r2SCAN run on sodium thorium osmium silicide (Na2ThOs4Si4) (space group I4/mmm) finished: enthalpy of formation = -0.50 eV per atom
rev-vdW-DF2 run on scandium protactinium sulfide (ScPaS4) (space group C2/m) finished: atomic volume = 24.8 Å3/atom
r2SCAN run on Ti6V7C12 (space group R-3), interstitial H finished: binding energy (BE) of one additional H atom = 0.54 eV, ΔV_rel(H_i) = 0.5 Å³, difference in total cell magnetic moment (with minus without one interstitial H atom) = 0.00 μB
r2SCAN+rVV10 run on K2Ge2SiO7 (space group P21), (101) surface finished: surface energy σ = 0.82 J m-2
r2SCAN run on zirconium osmium silicide (ZrOs2Si2) (space group I4/mmm) finished: bulk modulus = 222 GPa
r2SCAN run on Ni3N (nickel nitride) (space group Cmmm), (010) slab finished: surface energy σ = 0.83 J m-2
r2SCAN run on Mg4GeS2 (space group Fd-3m), (310) slab finished: surface energy σ = 0.41 J m-2
r2SCAN run on TiNiSi-type MnCoGe, (201) slab finished: surface energy σ = 1.58 J m-2
r2SCAN+rVV10 run on lead palladium titanium oxide (Pb17PdTi6O36) (space group Cm) finished: net spin moment = 0.00 μB per atom
r2SCAN+rVV10 run on In2TeSe4 (space group I4/m) finished: STH level depth = 0.65 eV, self-trapping energy EST of a hole = 0.20 eV
r2SCAN+rVV10 run on sodium aluminum germanide (Na5Al32Ge4) (space group P4mm) finished: mass density = 2.89 g/cm^3, energy above the convex hull of competing phases = 25 meV per atom, cohesive energy = 3.51 eV per atom, Fermi-level density of states = 0.34 per eV per atom
r2SCAN run on chromium titanium niobium telluride (CrTiNb10Te16) (space group Pm) finished: mass density = 6.84 g/cm^3, energy above the convex hull of competing phases = 32 meV per atom, cohesive energy = 4.43 eV per atom, Fermi-level density of states = 0.39 per eV per atom
r2SCAN run on MnFe4Co6Si (space group Immm) finished: atomic volume = 11.3 Å3/atom
r2SCAN run on L21 Co2TiGe, (331) slab finished: work function Φ = 3.90 eV
DD-RSH-CAM with spin-orbit coupling run on Li3Al2SbTe2Br2 (space group I-4m2) finished: calculated DD-RSH-CAM minimum direct gap minus fundamental gap = 0.00 eV
r2SCANh run on Si37C35 (space group P3m1) finished: enthalpy of formation = -0.25 eV per atom
r2SCAN+rVV10 run on TmLuO2(O2) (space group P2/m) (remark: 4f moments left out) finished: net spin moment = 0.00 μB per atom
HSE06 run on Li3GaGeSe5 (space group Pna21) finished: calculated smallest direct band-gap energy Eg,dir = 3.02 eV, calculated band gap including spin-orbit coupling = 2.75 eV
r2SCAN run on barium iridium silicide (BaIrSi3) (space group I4mm), (101) slab finished: surface energy σ = 1.05 J m-2
r2SCAN run on DyIn3O6 (space group Ia-3) finished: enthalpy of formation = -2.32 eV per atom
r2SCAN run on hafnium tantalum nitride (HfTaN3) (space group Ibca) finished: atomic volume = 12.1 Å3/atom
r2SCAN run on calcium titanium tin oxide (Ca4TiSn3O12) (space group R3c) finished: bulk modulus = 160 GPa
r2SCAN run on Ti5Re3OsPd intermetallic (space group P4mm) finished: atomic volume = 15.0 Å3/atom
r2SCAN+rVV10 run on Ba4SiN4 (space group P-43n) finished: mass density = 6.12 g/cm^3, energy above the convex hull of competing phases = 102 meV per atom, cohesive energy = 4.58 eV per atom
r2SCAN run on W4Mo intermetallic (space group I4/mmm) finished: net spin moment = 0.00 μB per atom
r2SCAN+U+rVV10 run on iron oxide (Fe6O7) (space group P1) finished: calculated smallest direct band-gap energy Eg,dir = 0.73 eV
r2SCAN run on Er2O2Se (erbium oxyselenide) (space group P-3m1) finished: enthalpy of formation = -3.48 eV per atom
r2SCAN run on Lu7GeNb7WO32 (space group P2) finished: ε_elec from r2SCAN = 5.01
r2SCAN run on RbSc4Zr2B10O2 (space group P-6m2) finished: proportion of the equilibrium particle surface occupied by the dominant facet type = 89 %, elongation of the equilibrium crystal habit = 1
r2SCAN run on Cs2LiPO4 (space group Cmc21) finished: bulk modulus = 33 GPa
r2SCAN run on palladium aluminum fluoride (PdAlF5) (space group C2/c), (100) slab finished: ionization potential (IP) = 7.94 eV
RPBE against the same mixture run on Li2GeO3 (lithium metagermanate) (space group C2/c), compare: mixture finished: ΔE_RPBE vs. competing-phase mixture = 8 meV per atom